{"compound": "Rh5Cu(110) slab", "space_group": "P4/mmm, no. 123", "system": "5.7 Å film", "method": "r2SCAN", "avg. NN distance rNN [Å]": 2.592, "film thickness t from the outermost nuclear positions [Å]": 3.707, "smallest interatomic separation [Å]": 2.552}